Simulation summary

Within r2SCAN, Li14N6O3P2 (space group P-3) is found to have a volume of 8.7 Å³ per atom. C2N2Te3 (space group Pnma) (+2.4% biaxial strain in the (100) plane) was studied in rVV10 (remark: doubtful), where its hole mass (harmonic mean over directions) equals 1.436 m_e. Within mBJ, C4H7I2NS2 (space group Cc) is found to have a hole mass (harmonic mean over directions) of 6.475 m_e. C2H8MgN2O4Te2 (space group P2_1/c) (at 8 GPa) was studied in r2SCAN+rVV10, where its lattice constant a equals 7.308 Å, its lattice constant b equals 9.386 Å, its lattice constant c equals 5.964 Å, its density equals 3.353 g/cm³ and its mean distance to the nearest neighbour equals 1.179 Å. Within PBEsol, LuPY (space group P4/nmm) is found to have a formation energy of -1.01 eV per atom. NiIn2SnO6 (space group R3) was studied in SevenNet-l3i5 (machine-learned potential), where its elastic constant C44 equals 54.29 GPa, its Poisson's ratio (Hill average) equals 0.329, its longitudinal speed of sound in a polycrystal equals 5.768 km/s, its transverse speed of sound in a polycrystal equals 2.911 km/s and its elastic Debye temperature equals 420.3 K. FeSi-type CrSi (+3% biaxial strain in the (111) plane) was studied in PET-OMAD-S (machine-learned potential), where its energy relative to the unstrained cell equals 24.48 meV/atom and its mean in-plane stress, positive in tension equals 10.65 GPa. Within MN15, CaLa2O4 (space group Fd-3m) (on the lattice of CaLu2O4) is found to have a computed smallest direct gap of 6.606 eV. Within PBEsol, UMo6S8 (space group R-3) is found to have a volume of 17.2 Å³ per atom. Within PBEsol, ordered Mg0.5Zn0.5Se (space group P-6m2) is found to have a bulk modulus of 57 GPa. CoTe4Ti2 (space group C2/m) was studied in r2SCAN, where its density of states within about 0.2 eV of the Fermi level equals 0.744 states/eV per atom, its shear modulus (Hill average) equals 44.32 GPa, its Young's modulus (Hill average) equals 109.8 GPa, its Poisson's ratio (Hill average) equals 0.239, its longitudinal speed of sound in a polycrystal equals 4.287 km/s and its transverse speed of sound in a polycrystal equals 2.510 km/s. Ne (space group Fm-3m) (at 4.5 GPa) was studied in HSE06+D3, where its computed band gap equals 15.55 eV. As measured, Ne (solid, Fm-3m) at ambient pressure has a band gap of 21.5 eV (solid).